First-principles data

the gas-phase dissociation Sn(OH)(dmamp)⁻ (rearranged) → Sn(dmamp)⁻ (rearranged) + OH, dmamp: 1-dimethylamino-2-methyl-2-propoxo by ωB97M-V//ωB97X-D3(BJ) (remark: not checked against measurements) => dissociation energy at 0 K 3.79 eV
BClBr⁺ → BBr⁺ + Cl (gas phase) by ωB97M-V//ωB97X-D3(BJ) (remark: not checked against measurements) => dissociation energy at 0 K 6.08 eV
gas-phase dissociation TiCl3(OMe)⁻ → TiCl3 + OCH3⁻ by ωB97M-V//ωB97X-D3(BJ) (remark: not checked against measurements; unsure, as CCSD(T) disagrees) => dissociation energy at 0 K 4.78 eV
the gas-phase dissociation Fe(C4H6)(CO)⁺ → Fe(C4H6)⁺ + CO, ligand: butadiene by ωB97M-V//ωB97X-D3(BJ) (remark: not checked against measurements; far from the other functionals) => dissociation energy at 0 K 1.35 eV
gas-phase dissociation MoCp(allyl)⁻ → MoCp⁻ + allyl by ωB97M-V//ωB97X-D3(BJ) (remark: not checked against measurements; a ground state's spin is unsure) => dissociation energy at 0 K 3.49 eV
(CF₃)₂CHOH⁺ → (CF₃)₂COH⁺ + H (gas phase), parent molecule: hexafluoroisopropanol by ωB97M-V//ωB97X-D3(BJ) (remark: not checked against measurements) => dissociation energy at 0 K 1.39 eV
gas-phase dissociation SnCl4(NHMe2)⁻ → SnCl3(NHMe2)⁻ + Cl by ωB97M-V//ωB97X-D3(BJ) (remark: not checked against measurements) => dissociation energy at 0 K 2.08 eV
gas-phase dissociation GeH3(tBu)⁺ → GeH3 + tBu⁺ by ωB97M-V//ωB97X-D3(BJ) (remark: not checked against measurements) => dissociation energy at 0 K 0.88 eV
the gas-phase dissociation nBuNH2⁺ → NH2CH2CH2⁺ (rearranged) + C2H5, parent molecule: butylamine by ωB97M-V//ωB97X-D3(BJ) (remark: not checked against measurements) => dissociation energy at 0 K 0.35 eV
gas-phase dissociation Si(OH)2(OEt)⁻ → Si(OH)(OEt) + OH⁻ by ωB97M-V//ωB97X-D3(BJ) (remark: not checked against measurements) => dissociation energy at 0 K 3.00 eV
NiPr₂ neutral loss (AlH₂(NiPr₂)⁻ → AlH₂⁻, gas phase) by ωB97M-V//ωB97X-D3(BJ) (remark: not checked against measurements; the ion is at best metastable) => dissociation energy at 0 K 2.81 eV
dissociation of FeF⁻ into Fe⁻ and F in the gas phase by ωB97M-V//ωB97X-D3(BJ) (remark: not checked against measurements; unsure, as CCSD(T) disagrees) => dissociation energy at 0 K 5.92 eV
the gas-phase dissociation InMe2(GeH3)⁻ → InMe(GeH3) + CH3⁻ by ωB97M-V//ωB97X-D3(BJ) (remark: not checked against measurements) => dissociation energy at 0 K 3.35 eV
gas-phase dissociation ZnMe2(thf)⁺ → ZnMe(thf) + CH3⁺, thf: tetrahydrofuran by ωB97M-V//ωB97X-D3(BJ) (remark: not checked against measurements) => dissociation energy at 0 K 5.27 eV
H⁻ formation from gas-phase AlH₂F⁻ by neutral loss of AlHF by ωB97M-V//ωB97X-D3(BJ) (remark: not checked against measurements) => dissociation energy at 0 K 3.09 eV
gas-phase reaction MoH(CO)₅⁻ → Mo(CO)₅⁻ + H by ωB97M-V//ωB97X-D3(BJ) (remark: not checked against measurements; far from the other functionals) => dissociation energy at 0 K 2.86 eV
SiHCl₂ neutral loss (Si₂HCl₅⁻ → SiCl₃⁻, gas phase), parent molecule: pentachlorodisilane by ωB97M-V//ωB97X-D3(BJ) (remark: not checked against measurements) => dissociation energy at 0 K 1.34 eV
gas-phase dissociation SiMe2(OtBu)⁺ → SiMe(OtBu)⁺ + CH3 by ωB97M-V//ωB97X-D3(BJ) (remark: not checked against measurements) => dissociation energy at 0 K 4.10 eV
the gas-phase dissociation GeMe3(OtBu)⁺ → GeMe3⁺ + OtBu by ωB97M-V//ωB97X-D3(BJ) (remark: not checked against measurements) => dissociation energy at 0 K 1.68 eV
gas-phase dissociation InMe2(NH3)⁺ → InMe2⁺ + NH3 by ωB97M-V//ωB97X-D3(BJ) (remark: not checked against measurements) => dissociation energy at 0 K 1.29 eV
loss of CF₃ from gas-phase SnH₃(CF₃)⁺ to form SnH₃⁺ by ωB97M-V//ωB97X-D3(BJ) (remark: not checked against measurements) => dissociation energy at 0 K 0.56 eV
the gas-phase dissociation BCl(OEt)⁻ (in loosely held pieces) → B(OEt)⁻ (as loosely held pieces) + Cl by ωB97M-V//ωB97X-D3(BJ) (remark: not checked against measurements) => dissociation energy at 0 K 3.53 eV
dissociation of gas-phase SnO⁺ into Sn⁺ and O by ωB97M-V//ωB97X-D3(BJ) (remark: not checked against measurements; unsure, as CCSD(T) disagrees) => dissociation energy at 0 K 2.84 eV
gas-phase dissociation tBuCHO⁺ → (CH3)2CCHO + CH3⁺, parent molecule: 2,2-dimethylpropanal by ωB97M-V//ωB97X-D3(BJ) (remark: not checked against measurements) => dissociation energy at 0 K 3.52 eV
fragmentation pathway [TaO₂F]⁺ → TaO₂ + [F]⁺ (gas phase) by ωB97M-V//ωB97X-D3(BJ) (remark: not checked against measurements) => dissociation energy at 0 K 12.94 eV
gas-phase dissociation MgCl(OMe)⁻ → Mg(OMe) + Cl⁻ by ωB97M-V//ωB97X-D3(BJ) (remark: not checked against measurements) => dissociation energy at 0 K 1.87 eV
breakup of the free LuH⁺ molecular ion into atomic lutetium and H⁺ by ωB97M-V//ωB97X-D3(BJ) (remark: not checked against measurements; includes a large, rough spin-orbit shift; an atom's spin-orbit lowering may be too small) => dissociation energy at 0 K 9.80 eV
fragmentation pathway [OsI₂]⁺ → OsI + [I]⁺ (gas phase) by ωB97M-V//ωB97X-D3(BJ) (remark: not checked against measurements; includes a large, rough spin-orbit shift) => dissociation energy at 0 K 4.32 eV
gas-phase reaction RuF(CO)⁻ → Ru(CO)⁻ + F by ωB97M-V//ωB97X-D3(BJ) (remark: not checked against measurements) => dissociation energy at 0 K 5.59 eV
the gas-phase dissociation As(tBu)⁻ → As⁻ + tBu by ωB97M-V//ωB97X-D3(BJ) (remark: not checked against measurements) => dissociation energy at 0 K 2.18 eV
gas-phase dissociation W(OMe)2⁺ → W(OMe) + OCH3⁺ (rearranged) by ωB97M-V//ωB97X-D3(BJ) (remark: not checked against measurements; a ground state's spin is unsure) => dissociation energy at 0 K 5.58 eV
the gas-phase dissociation Ru(allyl)I(CO)3⁻ (rearranged) → RuI(CO)3⁻ + allyl by ωB97M-V//ωB97X-D3(BJ) (remark: not checked against measurements) => dissociation energy at 0 K 1.03 eV